Q: What does DFT (r2SCAN) give for a Ga atom (with a share of the trapped electrons; neighbours O at 1.88, 1.88 and 1.96 Å; nearest metal Zn at 2.37 Å; 1.71 Å from the defect) at an O vacancy (charge 0; the missing O was bonded to 1 Ga and 3 Zn; nearest metals Zn at 1.4 Å, Ga at 1.7 Å, Zn at 2.5 Å, Zn at 2.7 Å and Zn at 2.8 Å) in amorphous ternary oxide containing gallium and zinc in a mole ratio of 1 to 2 (remark: such values missed their lab check; a learned potential made the glass; the sign means little, as η is near 1)?
A: The nuclear quadrupole coupling constant C_Q of ⁷¹Ga is -18.8 MHz and the electric-field-gradient (EFG) asymmetry η is 0.97.

Q: What does DFT (LDA) give for Ba+Nb co-substituted HfO2 with the tetragonal P42/nmc structure (cation-site fractions: 6.25% Ba, 12.5% Nb) (fully relaxed Hf26Nb4Ba2O64 supercell, one special quasi-random structure) (remark: not checked against measurements; the tetragonal cell is distorted, and is tetragonal only on average; the cell is held, and may deform if free)?
A: The mean high-frequency relative permittivity is 5.28.

Q: What does PBEsol on r²SCAN geometries give for Sc dissolved in Al3 Ni2 (P-3m1) (element-rich limits at μ_i = μ_i(pure element) or where a vacancy formation energy reaches zero, other compounds neglected) (remark: the same calculation in r2SCAN missed its lab check; may not be converged with the cell's size; this route is in doubt)?
A: The activation energy for Ni-vacancy-mediated diffusion at equilibrium under Ni-rich conditions, referenced to the most stable site is 6.57 eV and the activation energy for Ni-vacancy-mediated diffusion at equilibrium under Al-rich conditions, referenced to the most stable site is 2.43 eV.

Q: What does r²SCAN on HSE06 geometries give for Mg on Hf's site next to Nb on Hf's site in monoclinic HfO2 (P21/c) (charge 0, spin 1/2, about C1 symmetry, nucleus: O with 3 Hf at 2.05 to 2.19 Å, 2.63 Å from the atom with the most spin) (remark: this charge is never the stable one)?
A: The net spin within the atom's Voronoi cell is 0.081 electrons.

Task: estimate the LAK on r²SCAN geometries result for an O atom (bonded to 1 In, 1 Ga and 1 Zn; to 1 In, 1 Ga and 2 Zn without the defect; 3.99 Å from the defect) at an O vacancy (charge +2; the missing O was bonded to 2 Ga and 1 Zn; nearest metals Zn at 2.0 Å, Ga at 2.3 Å, Ga at 2.6 Å, In at 3.0 Å and Ga at 3.7 Å) in amorphous multicomponent oxide with In, Ga and Zn cations in a mole ratio of 1:4:1 (remark: such values missed their lab check; a learned potential made the glass; includes a lasting rearrangement of the glass).
Answer: NQCC C_Q for ¹⁷O 4.75 MHz

Task: estimate the HISS result for interstitial P in zinc-blende InP (F-43m) (net spin 0 μB at charge +1 and 1 μB at charge 0) (remark: a lower electronic state was found; such values missed their lab check).
Answer: structural relaxation energy of the q = +1 state from the atomic positions of the q = 0 state 0.85 eV

Q: What does r²SCAN+rVV10 give for a gain peak (mostly the bend of OH bonded to Ga and In; the higher in wavenumber of 2 such) in the infrared difference spectrum (after less before, reacting groups only, field normal to the surface, 20 cm-1 line width) of the step O-H* + O-WF5* → (O)2WF4* + HF (earlier: WF6 binds at O-H and loses F as HF) on amorphous InGaZnO4 with 6.9 OH per nm² (1.2 nm² cell) (remark: such values missed their lab check in r2SCAN+rVV10; one small patch, and a learned potential made the glass; the product may have lower forms)?
A: The harmonic vibrational frequency is 1133 cm^-1.

Q: What does RPBE give for N diffusion along the [1-210] symmetric tilt boundary with a (10-13) boundary plane in hcp Ru (remark: the same calculation in r2SCAN missed its lab check)?
A: The segregation energy from the energetically most favorable site in bulk ruthenium (negative if exothermic) is -1.26 eV.

Q: What does r²SCAN on r²SCAN+rVV10 geometries give for heavily Zn-doped γ-InSe (R3m), [Zn] = 1.1×10²¹ cm⁻³ (6.25% of In sites) (bulk layered material, dopants in the neutral charge state, periodically repeated, on the site beside 3 Se and 1 In below the midplane of its layer (along z), pristine-host r2SCAN+rVV10 cell, 3m point symmetry, without SOC) (remark: the same calculation in HSE06 missed its lab check; another form is close in energy, and other methods may prefer it)?
A: The computed ΔE_g (undoped host, same hole density, jellium background) is 0.034 eV, the optical gap widening in a charged cell of the undoped host with as many holes and a uniform negative background is 0.919 eV, the optical effective mass of the undoped host with the same number of holes in a jellium background is 0.675 mₑ and the unscreened ħω_p (undoped host, same hole concentration in jellium) is 1.47 eV.

Q: What does r²SCAN on HSE06 geometries give for a defect pair of a calcium substitutional on gallium and a beryllium substitutional on gallium in Ga1 N1 (charge -1, spin 1/2, about C1 symmetry, nucleus: Ga with 4 N at 1.92 to 1.96 Å, 1.96 Å from the atom with the most spin)?
A: The net spin within the atom's Voronoi cell is -0.008 electrons.

Task: estimate the PBE0-D3(BJ) on r²SCAN+rVV10 geometries result for the reaction P=O + HCl → P(Cl)-OH of one molecule with one P=O bond in Si28B6P4O75 model of BPSG with three B and two P for every 14 Si (for one 1.45 Å P=O bond giving a low transition state and a low product, where the attacked P has 4 O nearest neighbours and the double-bonded O has 1 P) (remark: not checked against measurements; the glass is a bond-switching model).
Answer: pre-reactive complex energy relative to the separated reactants (free molecule and empty glass) -0.53 eV

Task: estimate the DFT (r2SCAN) result for O2 Si1 (P4_12_12) (tetragonal α-cristobalite, [100] tension, other five stress components relaxed).
Answer: smallest silicon–oxygen separation at maximum stress between atoms that were neighbours at zero strain 1.61 Å and maximum Si–O bond length at peak stress (bonds as defined in the unstrained crystal) 1.83 Å

Q: What does DFT (r2SCAN) give for (Y,Ta)-codoped HfO2 in the non-polar Pbcn phase, with Y on 6.25% and Ta on 6.25% of cation sites (lattice-matched to the polar phase's (001) plane under 0% biaxial strain, own minimum-energy orientation, cation disorder from a single Hf28Y2Ta2O64 SQS) (remark: not checked against measurements)?
A: The shortest pseudocubic lattice parameter is 5.042 Å, the intermediate pseudo-cubic cell parameter is 5.255 Å and the longest pseudocubic axis is 5.647 Å.

Q: What does hybrid DFT (HSE06) give for a defect pair of an yttrium substitutional on zirconium and a niobium substitutional on zirconium in monoclinic ZrO2 (P2_1/c) (charge +1, spin 1/2, about C1 symmetry, nucleus: O with 2 Zr at 2.17 to 2.19 Å and 1 Y at 2.36 Å, with the most spin)?
A: The site-projected net spin of p character (PAW sphere) is 0.658 electrons.

Q: What does r²SCAN on PBEsol geometries give for non-crystalline Ni45Al30N25 (melt-quenched, aligned starting moments) (remark: its elements have begun to separate, so it may depend on the cell's size; this functional tends to overestimate metals' moments; a learned potential made the glass)?
A: The density of states at the Fermi level is 0.42 states/(eV atom).

Q: What does DD-PBE0 on HSE06 geometries give for a defect pair of cobalt in an interstitial position and substitutional indium in Si (charge 0, spin 1, about C3v symmetry, nucleus: Si with 4 Si at 2.33 to 2.39 Å and 1 Co at 2.46 Å, 2.46 Å from the atom with the most spin, mean of 3 alike)?
A: The net spin within the atom's Voronoi cell is 0.022 electrons.